First-principles data

| Crystal | System | Theory | Remark | Result |
|---|---|---|---|---|
| ordinary C–C bond in the vicinity of the interface of SiO₂ with the polar surfaces of 4H-SiC (model 4) | 1.1 Å into the 4H-SiC from interface 1, the Si face, (0001), of 4H-SiC against SiO2, total charge +1, reaction: among the atoms of C-H-C, a step that breaks C-H and forms C-C and O-H | HSE06 + transition-state theory with a kT/h prefactor | one path at one site in one model; a more direct path may be much lower; not checked against measurements | log10(k_forward [s⁻¹]), ZPE included, at 125 °C -3.8; log10(k_forward [s⁻¹]), ZPE included, at 400 °C 3.2 |
| pristine In–O bond near the a-Al₂O₃/bixbyite In₂O₃(001) interface | 0.6 Å into the bixbyite In2O3 from interface 2, total charge 0, reaction: In-O + H2O → In-OH + H-O | HISS + transition-state theory with a kT/h prefactor | one path at one site in one model; the reactants have a lower arrangement; not checked against measurements | log10(k_forward [s⁻¹]), ZPE included, at 125 °C 5.3; log10(k_forward [s⁻¹]), ZPE included, at 400 °C 8.6 |
| Ge dangling bond bonded to two O atoms and one Ge atom near the interface between GeO₂ and Ge(001) in model 2 | 1.1 Å into the amorphous GeO2 from interface 1, total charge 0, reaction: Ge• + H2 → Ge-H + H | HSE06 + transition-state theory with a kT/h prefactor | one path at one site in one model; not checked against measurements | log10(k_forward [s⁻¹]), ZPE included, at 125 °C -1.7; log10(k_forward [s⁻¹]), ZPE included, at 400 °C 4.5 |
| oxygen vacancy near the a-Al₂O₃/β-Ga₂O₃(2̄01) interface | 1.1 Å into the amorphous Al2O3 from interface 1, total charge 0, reaction: the O vacancy + H2 → 2 H on its cations | HSE06 + transition-state theory with a kT/h prefactor | one path at one site in one model; not checked against measurements | log10(k_forward [s⁻¹]), ZPE included, at 125 °C 8.4; log10(k_forward [s⁻¹]), ZPE included, at 400 °C 10.5; decadic logarithm of the ZPVE-corrected rate constant of the reverse reaction in s⁻¹ at 125 °C -19.1; decadic logarithm of the ZPVE-corrected rate constant of the reverse reaction in s⁻¹ at 400 °C -5.8 |
| regular Hf-O bond near the interface of amorphous HfO2 on monolayer WSe2 | 2.4 Å into the amorphous HfO2 from interface 1, total charge 0, reaction: Hf-O + H2O → Hf-OH + H-O | HISS + transition-state theory with a kT/h prefactor | one path at one site in one model; not checked against measurements | log10(k_forward [s⁻¹]), ZPE included, at 125 °C 0.2; log10(k_forward [s⁻¹]), ZPE included, at 400 °C 5.6 |
| threefold-coordinated Ga with a dangling bond, bonded to two As and one O, near the interface of Al₂O₃ on the Ga-terminated GaAs(001) surface | 0.5 Å into the GaAs from interface 2, the lower cation-terminated (001) face of GaAs against Al2O3, total charge 0, reaction: Ga• + H2 → Ga-H + H | HISS + transition-state theory with a kT/h prefactor | one path at one site in one model; the released atom ends up bonded, not free; not checked against measurements | log10(k_forward [s⁻¹]), ZPE included, at 125 °C 6.1; log10(k_forward [s⁻¹]), ZPE included, at 400 °C 9.1; decadic logarithm of the ZPVE-corrected rate constant of the reverse reaction in s⁻¹ at 125 °C 4.5; decadic logarithm of the ZPVE-corrected rate constant of the reverse reaction in s⁻¹ at 400 °C 8.2 |
| vacant O site near the boundary between non-crystalline La₂O₃ and non-crystalline SiO₂ | 0.5 Å into the amorphous La2O3 from interface 1, total charge +2, reaction: H in the O vacancy + H on a nearby anion → the vacancy + H2 | r2SCAN + transition-state theory with a kT/h prefactor | one path at one site in one model; more than one step, with one saddle converged; not checked against measurements | log10(k_forward [s⁻¹]), ZPE included, at 125 °C -29.1; log10(k_forward [s⁻¹]), ZPE included, at 400 °C -11.7 |
| a Si dangling bond (backed by two Si and one O) near the interface of Al2O3 on Si(001) | 0.6 Å into the Si from interface 1, the upper (001) face of Si against Al2O3, total charge 0, reaction: Si-H → H in one of that atom's back bonds | RPBE + transition-state theory with a kT/h prefactor | one path at one site in one model; the same calculation in HSE06 missed its lab check | log10(k_forward [s⁻¹]), ZPE included, at 125 °C -10.1; log10(k_forward [s⁻¹]), ZPE included, at 400 °C -0.5 |
| vacant O site near the boundary between non-crystalline HfO₂ and non-crystalline InGaZn₄O₇ | 2.7 Å into the amorphous InGaZn4O7 from interface 1, total charge +1, reaction: H in the O vacancy → the vacancy + H on a nearby anion | HSE06 + transition-state theory with a kT/h prefactor | one path at one site in one model; the reactants have a lower arrangement; not checked against measurements | log10(k_forward [s⁻¹]), ZPE included, at 125 °C -2.0; log10(k_forward [s⁻¹]), ZPE included, at 400 °C 4.3 |
| a regular Al-O bond near the interface of amorphous HfO2 on amorphous Al2O3 | 0.3 Å into the amorphous Al2O3 from interface 2, total charge 0, reaction: Al-O + H2O → Al-OH + H-O | r2SCAN+rVV10 + transition-state theory with a kT/h prefactor | one path at one site in one model; not checked against measurements | log10(k_forward [s⁻¹]), ZPE included, at 125 °C 3.3; log10(k_forward [s⁻¹]), ZPE included, at 400 °C 7.5 |
| a regular O atom near the interface of amorphous Al2O3 on ZnO(11-20) | 5.3 Å into the amorphous Al2O3 from interface 1, total charge +1, reaction: O-H → H on another O, sought towards the channel's middle | HSE06 + transition-state theory with a kT/h prefactor | one path at one site in one model; not checked against measurements | log10(k_forward [s⁻¹]), ZPE included, at 125 °C 0.2; log10(k_forward [s⁻¹]), ZPE included, at 400 °C 5.7; decadic logarithm of the ZPVE-corrected rate constant of the reverse reaction in s⁻¹ at 125 °C 1.5; decadic logarithm of the ZPVE-corrected rate constant of the reverse reaction in s⁻¹ at 400 °C 6.4 |
| a regular O atom near the interface of amorphous SiO2 on amorphous InGaZnO4 | 0.3 Å into the amorphous SiO2 from interface 1, total charge +1, reaction: O-H → H on another O, sought towards the channel's middle | HISS + transition-state theory with a kT/h prefactor | one path at one site in one model; not checked against measurements | log10(k_forward [s⁻¹]), ZPE included, at 125 °C 6.6; log10(k_forward [s⁻¹]), ZPE included, at 400 °C 9.4; decadic logarithm of the ZPVE-corrected rate constant of the reverse reaction in s⁻¹ at 125 °C -0.9; decadic logarithm of the ZPVE-corrected rate constant of the reverse reaction in s⁻¹ at 400 °C 5.0 |
| As DB [one Al, one Ga, one In back-bonded] near the Al₂O₃/As-terminated In₀.₅Ga₀.₅As(001) interface | 1.0 Å into the In0.5Ga0.5As from interface 2, the lower As-terminated (001) face of In0.5Ga0.5As against Al2O3, total charge 0, reaction: As• + NH3 → As-NH2 + H | HSE06 + transition-state theory with a kT/h prefactor | one path at one site in one model; the dangling bond's spin starts on another atom; the bonds that change differ from those named; the released atom ends up bonded, not free; not checked against measurements | log10(k_forward [s⁻¹]), ZPE included, at 125 °C 2.0; log10(k_forward [s⁻¹]), ZPE included, at 400 °C 6.7; decadic logarithm of the ZPVE-corrected rate constant of the reverse reaction in s⁻¹ at 125 °C -3.5; decadic logarithm of the ZPVE-corrected rate constant of the reverse reaction in s⁻¹ at 400 °C 3.4 |
| Si dangling bond (backed by one Ge, one O and one Si) near the interface of HfO₂/SiO₂ on Si₀.₇₅Ge₀.₂₅(001) strained to Si | 0.6 Å into the Si0.75Ge0.25 from interface 1, the upper (001) face of Si0.75Ge0.25 against SiO2, total charge 0, reaction: Si• + HF → Si-F + H | LC-ωPBE + transition-state theory with a kT/h prefactor | one path at one site in one model; the released atom ends up bonded, not free; an end point may not be fully relaxed; the reactants have a lower arrangement; not checked against measurements | log10(k_forward [s⁻¹]), ZPE included, at 125 °C -2.7; log10(k_forward [s⁻¹]), ZPE included, at 400 °C 3.9 |
| host O atom near the interface of a-Al₂O₃ on a-InGaZn₄O₇ | 0.2 Å into the amorphous InGaZn4O7 from interface 2, total charge +1, reaction: O-H → H on another O, sought towards the channel's middle | HSE06 + transition-state theory with a kT/h prefactor | one path at one site in one model; may include a change elsewhere in the stack; not checked against measurements | log10(k_forward [s⁻¹]), ZPE included, at 125 °C 4.6; log10(k_forward [s⁻¹]), ZPE included, at 400 °C 8.2; decadic logarithm of the ZPVE-corrected rate constant of the reverse reaction in s⁻¹ at 125 °C 9.6; decadic logarithm of the ZPVE-corrected rate constant of the reverse reaction in s⁻¹ at 400 °C 11.2 |
| threefold-coordinated Si atom with one dangling bond and three Si neighbours, near the interface between Si₂N₂O and Si(001) | 1.0 Å into the Si from interface 2, total charge 0, reaction: Si-H → bare Si + H on a nearby anion | HSE06 + transition-state theory with a kT/h prefactor | one path at one site in one model; this method missed its lab check | log10(k_forward [s⁻¹]), ZPE included, at 125 °C -20.6; log10(k_forward [s⁻¹]), ZPE included, at 400 °C -6.7; decadic logarithm of the ZPVE-corrected rate constant of the reverse reaction in s⁻¹ at 125 °C -2.7; decadic logarithm of the ZPVE-corrected rate constant of the reverse reaction in s⁻¹ at 400 °C 3.9 |
| intact In–O bond near the amorphous Al₂O₃/amorphous InGaZnO₄ interface | 3.3 Å into the amorphous InGaZnO4 from interface 2, total charge 0, reaction: In-O + H2O → In-OH + H-O | r2SCAN + transition-state theory with a kT/h prefactor | one path at one site in one model; may include a change elsewhere in the stack; not checked against measurements | log10(k_forward [s⁻¹]), ZPE included, at 125 °C 7.2; log10(k_forward [s⁻¹]), ZPE included, at 400 °C 9.8 |
| host O atom near the interface of a-Al₂O₃ on a-InGa₃Zn₂O₈ | 5.1 Å into the amorphous Al2O3 from interface 2, total charge +1, reaction: O-H → H on another O, sought towards the channel's middle | HSE06 + transition-state theory with a kT/h prefactor | one path at one site in one model; not checked against measurements | log10(k_forward [s⁻¹]), ZPE included, at 125 °C 7.9; log10(k_forward [s⁻¹]), ZPE included, at 400 °C 10.2; decadic logarithm of the ZPVE-corrected rate constant of the reverse reaction in s⁻¹ at 125 °C -8.4; decadic logarithm of the ZPVE-corrected rate constant of the reverse reaction in s⁻¹ at 400 °C 0.5 |
| SiO₂/Si₀.₇₅Ge₀.₂₅(001) strained to Si | Si dangling bond (backed by two Si and one Ge, a model of the Pb1 centre) near the interface, 1.0 Å into the Si0.75Ge0.25 from interface 1, total charge 0, reaction: Si-H → bare Si + H in a nearby bond | HISS + transition-state theory with a kT/h prefactor | one path at one site in one model; the same calculation in HSE06 missed its lab check | log10(k_forward [s⁻¹]), ZPE included, at 125 °C -23.5; log10(k_forward [s⁻¹]), ZPE included, at 400 °C -8.4; decadic logarithm of the ZPVE-corrected rate constant of the reverse reaction in s⁻¹ at 125 °C 4.3; decadic logarithm of the ZPVE-corrected rate constant of the reverse reaction in s⁻¹ at 400 °C 8.1 |
| vacant O site near the boundary between non-crystalline HfO₂ and non-crystalline In₂O₃ | 5.4 Å into the amorphous HfO2 from interface 1, total charge +2, reaction: H in the O vacancy + H on a nearby anion → the vacancy + H2 | r2SCAN + transition-state theory with a kT/h prefactor | one path at one site in one model; may include a change elsewhere in the stack; not checked against measurements | log10(k_forward [s⁻¹]), ZPE included, at 125 °C -0.3; log10(k_forward [s⁻¹]), ZPE included, at 400 °C 5.3; decadic logarithm of the ZPVE-corrected rate constant of the reverse reaction in s⁻¹ at 125 °C 5.3; decadic logarithm of the ZPVE-corrected rate constant of the reverse reaction in s⁻¹ at 400 °C 8.7 |
| undercoordinated Si atom with three O neighbours near the interface in model 2 of SiO₂ on Si(110) | 3.5 Å into the amorphous SiO2 from interface 1, total charge 0, reaction: Si• + H2 → Si-H + H | RPBE + transition-state theory with a kT/h prefactor | one path at one site in one model; the same calculation in HSE06 missed its lab check | log10(k_forward [s⁻¹]), ZPE included, at 125 °C 4.6; log10(k_forward [s⁻¹]), ZPE included, at 400 °C 8.3 |
| a Ga dangling bond (backed by three N) near the interface of SiO2 on the polar faces of GaN | 0.7 Å into the GaN from interface 1, the Ga face, (0001), of GaN against SiO2, total charge +1, reaction: Ga-H + H on an anion → bare Ga + H2 | r2SCAN + transition-state theory with a kT/h prefactor | one path at one site in one model; not checked against measurements | log10(k_forward [s⁻¹]), ZPE included, at 125 °C 7.9; log10(k_forward [s⁻¹]), ZPE included, at 400 °C 10.2 |
| vacant O site near the boundary between non-crystalline HfO₂ and non-crystalline In₃GaZn₂O₈ | 0.1 Å into the amorphous HfO2 from interface 1, total charge +2, reaction: H in the O vacancy + H on a nearby anion → the vacancy + H2 | HSE06 + transition-state theory with a kT/h prefactor | one path at one site in one model; not checked against measurements | log10(k_forward [s⁻¹]), ZPE included, at 125 °C 7.0; log10(k_forward [s⁻¹]), ZPE included, at 400 °C 9.6 |
| intact Zn–O bond near the amorphous HfO₂/amorphous InGaZnO₄ interface | 0.4 Å into the amorphous HfO2 from interface 1, total charge 0, reaction: Zn-O + H2 → Zn-H + H-O | HISS + transition-state theory with a kT/h prefactor | one path at one site in one model; the reactants have a lower arrangement; not checked against measurements | log10(k_forward [s⁻¹]), ZPE included, at 125 °C 2.9; log10(k_forward [s⁻¹]), ZPE included, at 400 °C 7.2 |